When Mg incorporated on the Ga sublattice (Mg_Ga) in Br1 Ga1 Po1 [#14] is calculated with r²SCAN+rVV10 with HSE06 band edges (remark: further charges may be stable), the zero-phonon line for electron capture in charge state 0 is 1.31 eV, the d_FC (electron capture, initial charge state 0) is 0.57 eV, the average phonon energy ⟨ħω⟩ for electron trapping at a defect of charge 0 is 14 meV, the lower bound on the Huang–Rhys factor S for electron capture in charge state 0 is 42.0, the configuration-coordinate crossing-point barrier for electron capture by the 0 charge state is 0.24 eV and the PL band maximum ħω_max for radiative capture of a CBM electron in charge state 0 is 0.74 eV.